First-principles data

[r2SCAN] Ca2Zn3Sn6 [Cmcm]: calculated energy gap = 0.00 eV
[r2SCAN] SrAl4O7 (strontium dialuminate) [C2/c]: formation enthalpy = -3.32 eV per atom
[r2SCAN] Fe3CoGa [R-3m], (10-10)-oriented surface: surface energy = 2.37 J m-2
[HSE06] AgFe2AlTe4 [I-42m]: calculated energy gap = 2.10 eV
[r²SCAN+U] Co2V2O7 (cobalt pyrovanadate) [P21/c]: largest local moment = 2.59 μB, saturation magnetization = 0.00 T, energy change from FM to the most stable non-FM ordering = -3 meV per magnetic atom
[diffusion Monte Carlo on cohesion (with LDA's fixed nodes, against r²SCAN)] Rb6MgBr8 [Fm-3m]: change in cohesive energy on going from DFT to diffusion QMC = 0.11 eV per atom
[HSE06] BaVN2 [Cmce]: calculated direct band gap = 1.31 eV, calculated band gap with SOC = 1.20 eV
[r²SCAN+rVV10] HgInAsSe [R3m], (10-11) surface: surface energy = 0.59 J m-2
[HSE06] Mn2SbO2(AsO4) [Pnma]: formation enthalpy = -1.61 eV per atom
[r2SCAN] CaCu3Ru4O12 [Im-3]: compression modulus = 238 GPa
[r²SCAN+rVV10] AgCuGa2Te2Se2 [C2]: V/N = 25.6 A^3/atom
[r2SCAN] Cu3Cr3Te8 [R-3m]: compression modulus = 61 GPa